At the WC level, ZnPt3CaSr in R3m, no. 160 (at a pressure of 5 GPa) shows a density of states N(E) averaged over approximately E_F ± 0.2 eV of 0.271 states/eV per atom.